Simulation summary

When Hg₂ZnSSe₂ (Cmc2₁, No. 36) is calculated with GW (G₀W₀@r2SCAN), the computed bandgap energy is 0.5 eV.
We ran PBEsol on Fe₂Pd₁₂ZnHg (I4/mmm, No. 139) (non-spin-polarized) and found that its computed bandgap energy is 0.0 eV.
When Sc₆WO₁₂ (R3̄, No. 148) (ε = +2% along [11̄00], all other strain components zero) is calculated with PBEsol, the computed bandgap energy is 3.1 eV.
We ran HSE06 on Ti₂ZnGa₃ (Cmmm, No. 65) ([100] axis strained uniaxially by -1.5%) and found that its computed bandgap energy is 0.0 eV.